At the HSE06+D3 level, Ga2TeS (space group R3m) (-1% uniaxial strain along [1-100]) (remark: doubtful) shows a hole effective mass (harmonic mean over directions) of 0.272 mₑ.
According to DFT (r2SCAN), MnGaAl2 (space group I4/mmm) has a net magnetization of 0.50 μB/atom.
At the DFT (LDA) level, CsIrF6 (space group R-3m) shows a net magnetization of 0.25 μB/atom.
At the BEEF-vdW level, MgPbSnS3 (space group P3m1) shows a θ_D from the mean sound velocity of 275.5 K.
According to rev-vdW-DF2, WTiS2Se2 (space group P3m1) has a near-Fermi-level density of states (DOS, window half-width ≈ 0.2 eV) of 0.324 states/eV per atom.
According to MS2, zirconium monotelluride (space group P6_3/mmc) (same cell size and shape as TiTe) has a near-Fermi-level density of states (DOS, window half-width ≈ 0.2 eV) of 0.455 states/eV per atom and a ⟨v_F⟩ of 3.339 10⁵ m/s.
At the HSE06+D3 level, zirconium triselenide (space group P2_1/m) (ε_[001] = -0.8%, uniaxial) shows a computed VBM–CBM gap of 1.10 eV. In the lab, unstrained ZrSe3 (ZrSe3 type, P21/m) shows an optical gap of 1.25 eV.
According to hybrid DFT (HSE06), Pb3ZrTi2O9 (space group P4/mmm) (under 1.5 GPa pressure) has a computed VBM–CBM gap of 2.75 eV.
At the AM05 level, Zr2Au4Mg3 (space group P-3m1) (remark: doubtful: it includes the strain energy of another functional's geometry) shows an enthalpy of formation of -0.48 eV/atom.
At the mTASK level, MgPd4Ag4 (space group I4/mmm) (+3% biaxial strain in the (110) plane, other dimensions held) shows a computed VBM–CBM gap of 0.00 eV.
At the DFT-PBEsol level, Nb3Cr2 (space group P4/mmm) (same cell size and shape as W3Cr2) shows a near-Fermi-level density of states (DOS, window half-width ≈ 0.2 eV) of 0.830 states/eV per atom.
According to TASK, chalcopyrite magnesium germanium diarsenide has a m_e* of 0.18 mₑ.
At the DFT-PBEsol level, magnesium metagermanate (space group Pbca) ((001) in-plane biaxial strain of -2.25%, no out-of-plane cell relaxation) shows a m_e* of 0.37 mₑ.
At the PET-OMAD-S (machine-learned potential) level, CaZnO2 (space group Pmmn) (+2.4% equibiaxial strain in (001)) shows a cell volume per atom of 11.9 Å3/atom.
According to HISS, ZrIrCo4 (space group F-43m) has a near-Fermi-level density of states (DOS, window half-width ≈ 0.2 eV) of 0.554 states/eV per atom, a spin polarization ratio near the Fermi energy of -28.76 % and a highest spin moment of any atom of 1.964 μ_B.
At the RPA@r2SCAN level, TiFeSn (space group P63/mmc) (remark: doubtful: it includes the strain energy of another functional's geometry) shows an enthalpy of formation of -0.20 eV/atom.
According to HSE06+D3(BJ), C11H17NO3 (space group P1) (ε_[001] = +1.5%, uniaxial) has a computed VBM–CBM gap of 5.68 eV.
At the PET-MAD-S 1.6 (machine-learned potential) level, Pb2Hg2SSe3 (space group P3m1) shows a cell volume per atom of 33.4 Å3/atom.
At the hybrid DFT (HSE06) level, Cd5ZnS3Te3 (space group Cm) shows a computed E_g (direct) of 1.528 eV.
According to HSE06+D3, CF2OS (space group P21/c) has a computed VBM–CBM gap of 5.01 eV.
At the rVV10 level, C5FeO5 (space group C2/c) (at 1.5 GPa) shows a computed VBM–CBM gap of 3.27 eV.
At the DD-r2SCANH level, fcc argon (space group Fm-3m) shows a computed VBM–CBM gap of 14.28 eV. In experiments on Ar (Fm-3m), the band gap is 14.16 eV (solid).
At the DFT (r2SCAN) level, Fe5Mn3 (space group I4/mmm) shows a B_0 of 153 GPa.
According to DFT (r2SCAN), Ru3RhCo6 (space group P3m1) has a near-Fermi-level density of states (DOS, window half-width ≈ 0.2 eV) of 0.936 states/eV per atom, a spin polarization ratio near the Fermi energy of -19.18 % and a highest spin moment of any atom of 2.018 μ_B.
At the TM level, TiCo2Si6 (space group P-3m1) (-2% equibiaxial strain in (11-20)) shows a computed VBM–CBM gap of 0.00 eV.
At the DFT-PBEsol level, VRuPd2 (space group P4/mmm) shows a θ_D from the mean sound velocity of 471.2 K.
At the DFT (LDA) level, Cu2MnSiSSe3 (space group Cm) (remark: doubtful: it includes the strain energy of another functional's geometry) shows an enthalpy of formation of -0.28 eV/atom.
At the DFT (r2SCAN) level, La4SbP2Se (space group P2/m) shows a near-Fermi-level density of states (DOS, window half-width ≈ 0.2 eV) of 0.306 states/eV per atom.
According to PBEsol+DMFT, BaCuSnF6 (space group C2) has a maximum long-time d-shell magnetic moment in the paramagnetic phase of 0.977 μ_B and an instantaneous d-shell moment (maximum over sites) of 0.990 μ_B.
At the CAM-B3LYP level, Mg2CdHg2Te5 (space group C2) (remark: doubtful: it includes the strain energy of another functional's geometry) shows an energy relative to the ordered C222 structure of 0.641 meV atom⁻¹.
At the HSE06+D3(BJ) level, sulfuric anhydride (space group P2_1/c) ([001], [010] shear strain component = +6.75%) shows a computed E_g (direct) of 7.586 eV and a median of the optical transition energies of 13.16 eV.
According to DFT-PBEsol, Zr3Ru3Si2Ge (space group P-62m) (P-62m-type order, 50% pairs of dissimilar atoms) has a computed VBM–CBM gap of 0.00 eV.